- tetragonal Ni4MnO5 (I4/mmm, tetragonal): r2SCAN+U formation energy -1.4 eV/atom
- triclinic ReO(PO4) (P-1, triclinic): r²SCAN formation energy -2.0 eV/atom